Calculated properties

- B1 O9 Sm3 W1 (P63): r2SCAN meta-GGA powder d_eff 0.53 pm/V, max. d_SHG (all polarizations parallel) 1.26 pm/V, Miller's ratio 0.017 pm/V
- HfZrTiNi3PdAs4 (Pm), electrons: r2SCAN with spin–orbit coupling (remark: The undoped crystal's own electrons and holes change the coefficient by 10 μV/K or more up to 10²¹ per cm³ at 300 K, up to 10²¹ at 600 K and up to 10²¹ at 900 K, and the second set's often at heavier doping and lower temperature too. Those values hang on the overlap, and on giving electrons and holes the same relaxation time. r2SCAN can close a real gap. HSE06 gives these bands no gap) largest ratio of power factor to scattering time at 300 K 11 ×10¹⁰ W/(m K² s), largest ratio of power factor to scattering time at 600 K 12 ×10¹⁰ W/(m K² s), largest ratio of power factor to scattering time at 900 K 7.4 ×10¹⁰ W/(m K² s)
- C1 Ce1 F1 O3 (P-62c): r2SCAN+U and HSE06 highest longitudinal-optic (LO) polar mode frequency 1572 cm-1
- La1 Nb1 O6 Ti1 (C2): r2SCAN meta-GGA (remark: signs depend on the cell's orientation) r12 Pockels coefficient -1.09 pm/V, r52 Pockels coefficient 0.88 pm/V, r43 Pockels coefficient -0.72 pm/V, r41 Pockels coefficient 0.71 pm/V, r22 Pockels coefficient -0.55 pm/V, r63 Pockels coefficient 0.26 pm/V
- Ca4 P2 Te1 (Fd-3m), 600 K: r2SCAN+rVV10 force from third-order IFCs as % of that from second-order IFCs at classical thermal displacements 29, 4ph percentage of the scattering rate of heat-carrying modes 9, percentage contribution of tunneling to thermal conductivity 19
- O14 S2 Sm2 Te2 Zn1 (P-1): r2SCAN meta-GGA specific isochoric heat capacity cv at T = 298 K 0.410 J g⁻¹ K⁻¹
- O5 Si1 Sr1 Ti1 (C2/c), electrons as charge carriers: r2SCAN with spin–orbit coupling Seebeck coefficient (1e+18 cm⁻³ doping, 600 K) -792 μV/K, Seebeck coefficient (1e+19 cm⁻³ doping, 600 K) -594 μV/K, Seebeck coefficient (1e+20 cm⁻³ doping, 600 K) -396 μV/K, Seebeck coefficient (1e+21 cm⁻³ doping, 600 K) -201 μV/K
- As1 La1 Sr1 Te1 (R3m), electrons as charge carriers: r2SCAN with spin–orbit coupling (remark: The undoped crystal's own electrons and holes change the coefficient by 10 μV/K or more up to 10¹⁸ per cm³ at 900 K, and the second set's often at heavier doping and lower temperature too. Those values hang on the gap, and on giving electrons and holes the same relaxation time. r2SCAN usually makes a gap too narrow. HSE06 gives these bands a gap of 1.12 eV) Seebeck coefficient (1e+18 cm⁻³ doping, 300 K) -498 μV/K, Seebeck coefficient (1e+19 cm⁻³ doping, 300 K) -302 μV/K, Seebeck coefficient (1e+20 cm⁻³ doping, 300 K) -126 μV/K, Seebeck coefficient (1e+21 cm⁻³ doping, 300 K) -32 μV/K
- half-Heusler TiPdSn: r2SCAN meta-GGA clamped-ion dielectric permittivity ε(∞) 21.7, vibrational part of the static dielectric constant 5.59, real part of the refractive index 4.66, birefringence magnitude 0.000, normal-incidence reflectance below the band gap 0.418, optical polarizability 12.2 Å³ per formula unit
- AgPt2Se3 (P-3m1), electrons: HSE06 with spin–orbit coupling largest ratio of power factor to scattering time at 300 K 21 ×10¹⁰ W/(m K² s), largest ratio of power factor to scattering time at 600 K 61 ×10¹⁰ W/(m K² s), largest ratio of power factor to scattering time at 900 K 97 ×10¹⁰ W/(m K² s)
- Ag3 Te4 V1 (P-43m): r2SCAN+rVV10 (remark: without LO-TO splitting) highest optical phonon frequency at Γ 258 cm-1
- Sr2Zn(OH)6 (P21/c): r2SCAN meta-GGA vibrational frequency with the highest IR intensity 3668 cm-1, integrated intensity of the strongest infrared absorption band 997 km/mol, combined IR intensity of all vibrational modes 7422 km/mol, highest longitudinal-optic (LO) polar mode frequency 3685 cm-1